Computed values

With r2SCAN, we obtain for LaScB$_{12}$ (P4/mmm, No. 123) a reflectivity at 450 nm of 34 %, a reflectivity at 550 nm of 25 %, a reflectivity at 633 nm of 15 % and a reflectivity at 650 nm of 14 %.
With r2SCAN, we obtain for Ti$_{5}$GeSb$_{3}$ (P6$_{3}$/mcm, No. 193) a reflectivity at 450 nm of 46 %, a reflectivity at 550 nm of 44 %, a reflectivity at 633 nm of 48 % and a reflectivity at 650 nm of 48 %.
Calculations on Pd$_{2}$TaAl (P4/mmm, No. 123) with r2SCAN yield a reflectivity at 450 nm of 36 %, a reflectivity at 550 nm of 52 %, a reflectivity at 633 nm of 60 % and a reflectivity at 650 nm of 60 %.
Calculations on Ta6Mo2Rh (C2/m) with r2SCAN yield a reflectivity at 450 nm of 59 %, a reflectivity at 550 nm of 62 %, a reflectivity at 633 nm of 63 % and a reflectivity at 650 nm of 63 %.